Calculated properties

With r2SCAN, we obtain for an In atom (bonded to 5 O; 3.87 Å from the defect) at an O vacancy holding two H (charge +2; as one H on metal and a hydroxyl; the missing O was bonded to 3 Ga; nearest metals Ga at 1.9 Å, Ga at 2.2 Å, Ga at 2.3 Å, In at 3.5 Å and Ga at 3.7 Å) in amorphous indium gallium oxide with an atomic In:Ga ratio of 1:5 (remark: not checked against measurements; a learned potential made the glass; without the cell's charged background, about 0.2 eV higher per unit of positive charge; with the core hole its sign may differ) an In 1s binding energy shift in the initial-state approximation, relative to the In mean in the pristine film of 0.28 eV and a ΔEB(In 1s, initial state) with respect to the same site in the defect-free cell of 0.11 eV.
Calculations on the Ca_Al–Ca_Al pair in α-Al₂O₃ (charge -1, spin 1/2, about C1 symmetry, nucleus: Ca with 6 O at 2.08 to 2.34 Å, part of the defect, 2.12 Å from the atom with the most spin) with r2SCAN on HSE06 geometries (remark: the isotropic part lacks core polarization) yield an isotropic hyperfine coupling constant a_iso of ⁴³Ca of -10.8 MHz and an anisotropic ⁴³Ca hyperfine constant b (A∥ = a + 2b) of -4.37 MHz.
Calculations on Lu_Hf in m-HfO₂ (charge 0, spin 1/2, about C1 symmetry, nucleus: O with 3 Hf at 2.04 to 2.16 Å, 2.71 Å from the atom with the most spin) with r2SCAN on HSE06 geometries (remark: a lower, rearranged state exists) yield an eQV_zz/h at the ¹⁷O nucleus of -1.59 MHz and a site spin magnetisation (Voronoi-cell integration) of 0.092 electrons.
With HSE06 ΔSCF on r2SCAN geometries, we obtain for an O atom (neighbours Ga at 1.88 Å (which has 4 O), Ga at 1.92 Å (3 O), Ga at 2.01 Å (5 O); 2.69 Å from the defect) at an O vacancy holding one H (charge -1; as H on metal; the missing O was bonded to 2 In and 1 Ga; nearest metals In at 1.9 Å, In at 1.9 Å, Ga at 1.9 Å, In at 3.3 Å and Ga at 3.5 Å) in amorphous indium gallium oxide with an atomic In:Ga ratio of 1:2 (remark: not checked against measurements; a learned potential made the glass; metals trap two of the electrons, and in HSE06 such forms are almost never as stable as charge +1; without the cell's charged background, about 0.2 eV higher per unit of positive charge) an O 1s XPS binding energy shift vs. the mean over O atoms in the defect-free film of 0.25 eV.
Calculations on an O atom (bonded to 2 In and 1 Ga; 3.89 Å from the defect) at two interstitial H from a split H2 (charge 0; as one H on metal and a hydroxyl; the metals nearest to either H are In at 1.8 Å, Ga at 2.3 Å, In at 2.7 Å, In at 2.7 Å and In at 2.8 Å) in amorphous indium gallium oxide with an atomic In:Ga ratio of 1:1 with HSE06 on r2SCAN geometries (remark: such values missed their lab check; a learned potential made the glass) yield a ¹⁷O C_Q of 4.70 MHz.
With DD-r2SCAN, we obtain for the Zn_Ga–F_N pair in wurtzite GaN (minimum-energy configuration at every charge state) (remark: not checked against measurements) a (+/-) thermodynamic transition level above the valence band edge of 3.40 eV, a rate of change with pressure of ET − EV for the (+1/-1) level of 0 meV/GPa and a d(EC − ET)/dp, +1/-1 level of 37 meV/GPa.
Calculations on an ordered alloy with Bi on 1 of 16 W sites in W in Im-3m (neutral W15Bi cell of symmetry Pm-3m, in tension along [100], other stresses relaxed) with PBEsol yield a true stress at 15% elongation of 21.0 GPa, a true stress at 16.2% elongation of 20.8 GPa and a true stress at 17.5% elongation of 20.0 GPa.
Calculations on an F atom (bonded to C; one of 6 alike) of intact adsorbed hexafluoroacetylacetone (enol) on bare Al(111) (coverage 0.91 per nm²) with r2SCAN ΔSCF on r2SCAN+rVV10 geometries (remark: its lab check passed, but had no case like this; the hole is probably overscreened in this small cell) yield a F 1s BE (vs. EF, one-point calibration to experiment) of 688.36 eV.
With binary-encounter-Bethe (BEB) theory on G0W0 levels//ωB97X-D3(BJ), we obtain for gaseous TeH(OEt) (name: ethoxohydridotellurium) (remark: not checked against measurements) an electron-impact ionisation rate coefficient for Maxwellian electrons at kT = 2 eV of 6.4e-16 m³/s, an electron-impact ionisation rate coefficient for Maxwellian electrons at kT = 3 eV of 4.1e-15 m³/s, an electron-impact ionisation rate coefficient for Maxwellian electrons at kT = 5 eV of 2.2e-14 m³/s and an electron-impact ionisation rate coefficient for Maxwellian electrons at kT = 10 eV of 1e-13 m³/s.
Calculations on a freestanding [2-1-10]-oriented nanowire, 0.47 nm in diameter, of Al₃Cu₂ in P-3m1, trigonal (5 atoms per unit cell, composition Al₃Cu₂, T = 300 K, transport along the wire axis) with RPBE on rescaled r2SCAN geometries (remark: not checked against measurements; run without spin, though it may be magnetic) yield a ballistic Landauer conductance of 2.89 G₀, a Sharvin conductance per unit area of 1.22 ×10¹⁵ S/m², a ballistic conductance per unit area normalised by its bulk value of 2.00 and an electrical conductivity normalized to the bulk value for the same constant relaxation time of 1.47.
Calculations on migration of the tin interstitial in CTa₂ in P-3m1, trigonal with optB86b-vdW on r2SCAN geometries (remark: not checked against measurements) yield a barrier to migration parallel to the (001) plane of 3.04 eV, an upper bound on the migration barrier for three-dimensional diffusion of 3.99 eV and a solution energy at the highest saddle point, relative to bulk Sn of 11.39 eV.
With r2SCAN-D4//ωB97X-D3(BJ), we obtain for the insertion W(CH₃)₆(g) + SiCl₂(g) → W(SiCl₂CH₃)(CH₃)₅(g) (remark: the same calculation in ωB97M-V missed its lab check on transition metals' reaction enthalpies) a 298 K reaction enthalpy of -234.7 kJ/mol.